Simulation summary

At the revPBE level, Cs2AgCuO2 (C2/m) shows a hole effective mass mh* harmonically averaged over directions of 1.390 m_e. According to PBEsol, a neutral P vacancy (site 1 of 2) in Al2PAs (P-4m2) (24-atom cell) (remark: doubtful) has a total spin magnetic moment of the cell of 0.334 μ_B and a largest local spin magnetic moment μ_spin of 0.025 μ_B. At the r²SCAN level, Pb6SeTe5 (P-3m1) shows a lattice parameter along the a axis of 4.583 Å and a unit-cell edge length c of 22.42 Å. At the r²SCAN level, WMo3N4 (P-3m1) (remark: doubtful: it includes the strain energy of another functional's geometry) shows a formation energy of -0.44 eV per atom. At the PBEsol level, the (110) surface of Na2PS3 (C2/m) (5.6 Å slab) shows an E_surf of 0.18 J m-2. At the PBE+D3(BJ) level, VS2 (P-3m1) shows a V/N of 15.9 Å^3/atom. At the PBE+D4 level, the (11-20) surface of LiAgF2 (P63/mmc) (7.3 Å film) shows a VBM depth below vacuum of 6.29 eV. At the PBE level, the (110) surface of TiPtSi (F-43m) (10.4 Å film) shows an E_surf of 2.07 J m-2. According to PBE, the (100) surface of PdNiGe (Pmn21) (3.9 Å film) has a theoretical E_gap of 0.00 eV. According to MACE-MPA-0 (machine-learned potential), Sn2Ge2Te3Se (Cm) has a V/N of 29.7 Å^3/atom. At the HSE06@PBE level, HfGeO4 (Cmmm) shows a theoretical E_gap of 3.44 eV. According to MACE-MPA-0+D3(BJ) (machine-learned potential), NaSbTeSe (P2/m) has a V/N of 27.8 Å^3/atom.